Simulation summary

- Cs2SeS4 [C2/m]: r²SCAN + SOC r2SCAN+SOC band gap 1.64 eV
- LaYO4 [Cm]: r²SCAN + SOC r2SCAN+SOC band gap 4.11 eV